* Zr2AlC MAX phase (P63/mmc): r²SCAN lowest zone-center optical phonon frequency (negative if imaginary) 69.21 cm⁻¹
* AgSn3 (P4/mmm): HSE density of states within about 0.2 eV of the Fermi energy 0.423 states/eV per atom, mean Fermi speed 10.23 10⁵ m/s, Hill shear modulus 4.73 GPa, polycrystalline Young's modulus (Hill) 13.82 GPa, elastic constant C11 83.24 GPa, elastic constant C12 42.87 GPa
* ZrIrSb (F-43m): PET-OMat-S+D3(BJ) (machine-learned potential) Hill shear modulus 69.47 GPa, polycrystalline Young's modulus (Hill) 181.8 GPa, elastic constant C11 243.7 GPa, elastic constant C12 115.3 GPa, elastic constant C44 73.24 GPa, VRH Poisson's ratio 0.308
* MgCdZnO3 (P3m1), -1% biaxial strain in the (0001) plane: LDA (VWN) calculated energy band gap 0.53 eV
* BeHgS2 (P-4m2): vdW-DF3-opt2 (remark: doubtful: the cell and its end members may not have kept one structure) BeS–HgS mixing energy (F-43m endmembers as reference) 82.75 meV per atom
* Zr4AgIn (P2/m): DFT-LDA calculated energy band gap 0.00 eV
* InAl3Bi4 (Cm): GGA-PBEsol (remark: without LO-TO splitting) highest phonon wavenumber at q = 0 (without LO–TO splitting) 285 cm⁻¹
* CGeSi4 (P3m1): PET-OMAD-S (machine-learned potential) incompressibility 99 GPa
* NiAs-type AlP (P63/mmc), at 8 GPa: OFR2 volume 15.0 Å³ per atom
* HfSSe (P3m1), ε_biax = -1.5% in the (0001) plane: evGW@r2SCAN calculated minimum direct energy gap 2.908 eV
* Cd3HgS4 (P-43m): revM11 calculated energy band gap 6.10 eV
* Mo2Al (Fmmm): PBEsol+DMFT largest paramagnetic-state d-shell local moment at long times 0.084 μB, largest instantaneous d-shell magnetic moment 1.743 μB, mass enhancement m*/m 1.106
* Pb2SSe (P-4m2): HSE volume 38.1 Å³ per atom
* PNO2F6 (C2/m): r2SCAN+rVV10 E_f -2.00 eV atom⁻¹
* YNi2Zn (R-3m): GGA-PBEsol density of states within about 0.2 eV of the Fermi energy 0.584 states/eV per atom, mean Fermi speed 3.966 10⁵ m/s, Hill shear modulus 41.90 GPa, polycrystalline Young's modulus (Hill) 110.2 GPa, elastic constant C11 195.2 GPa, elastic constant C12 86.05 GPa
* CdPb4SSe4 (I-4m2): r2SCAN+rVV10 volume 36.0 Å³ per atom
* Sc2ZrInN (P4/mmm): MACE-MPA-0 (machine-learned potential) highest zone-center phonon frequency of the computed cell 400.9 cm⁻¹
* scheelite-type LuVO4, under +3% shear between [100] and [001]: HSE calculated energy band gap 4.17 eV [measured: unstrained LuVO4 (I41/amd): band gap 3.8 eV (single crystal)]
* NaSe3 (Imm2): revTPSS density of states within about 0.2 eV of the Fermi energy 0.315 states/eV per atom, mean Fermi speed 4.583 10⁵ m/s
* TaNbGe2Si2 (C2/m): PBEsol+DMFT largest paramagnetic-state d-shell local moment at long times 0.092 μB, largest instantaneous d-shell magnetic moment 1.725 μB, mass enhancement m*/m 1.037
* In4AlSb5 (R3m): r²SCAN (remark: without LO-TO splitting) highest phonon wavenumber at q = 0 (without LO–TO splitting) 311 cm⁻¹
* Ca3Zn3BiSb2H3 (R3): PET-OMat-S (machine-learned potential) volume 20.4 Å³ per atom
* BaNaMg2In2 (P-3m1), keeping the BaCaMg2In2 lattice: r²SCAN resistivity ρ at 300 K 46.2 uOhm cm
* ZrGaCd2 (I4/mmm): PET-OMAD-S (machine-learned potential) Hill shear modulus 17.71 GPa, polycrystalline Young's modulus (Hill) 49.77 GPa, elastic constant C11 114.4 GPa, elastic constant C12 113.3 GPa, elastic constant C13 61.03 GPa, elastic constant C33 105.3 GPa
* A15 Ta3Pt: GGA-PBEsol E_f -0.42 eV atom⁻¹
* Mg8Cu2AlZn (P422): DFT-LDA volume 18.5 Å³ per atom
* PbHg2MgTe2S2 (C2): GGA-PBEsol (remark: doubtful: the cell and its end members may not have kept one structure) PbHg2MgTe4–PbHg2MgS4 mixing energy (I-4 endmembers as reference) 0.508 meV per atom
* TeS2 (P-3m1): GW (G0W0@HSE06) calculated energy band gap 0.66 eV
* Na2PbCdCl6 (R3): SevenNet-l3i5 (machine-learned potential) Hill shear modulus 8.71 GPa, polycrystalline Young's modulus (Hill) 23.16 GPa, elastic constant C11 33.54 GPa, elastic constant C12 17.70 GPa, elastic constant C13 17.20 GPa, elastic constant C33 33.61 GPa
* Ag2GeTe2S (Cmc2_1): r²SCAN longest Ge–neighbour distance in the first coordination sphere 2.548 angstrom
* Ag2CdZrS4 (I-42m): GGA-PBEsol ΘD (elastic) 165.5 K
* YTi3 (P6_3/mmc), keeping the YZr3 lattice: r²SCAN density of states within about 0.2 eV of the Fermi energy 1.724 states/eV per atom